crystal & space group & system & functional & remark & result \\
\hline
antiperovskite Sr3SnO & Pm-3m & F dopant on an O site, in the growth limit that most favours this defect & r²SCAN+rVV10 with HSE06 band edges & further charges may be stable & defect formation energy at the valence band maximum (q = +1) 0.20 eV; defect formation energy at the valence band maximum (q = 0) 0.36 eV \\
Ba5Pt2O9 & P321 & Cl dopant on an O site, Wyckoff site 6g, x = 0.18, y = 0.49, z = 0.03, growth conditions minimizing the defect's E_form & r²SCAN with HSE06 band edges & - & formation energy ΔEf with the Fermi level at the center of the bandgap 2.10 eV \\
MnNbO4 & C2/m & - & r²SCAN with spin–orbit coupling & - & orbital magnetic moment of manganese with spins along the b axis -0.008 Bohr magnetons \\
YAl6Si18O2N30 & P1 & - & r²SCAN shifted to the HSE06 gap & - & direct absorption coefficient at 589 nm 4.4 per μm \\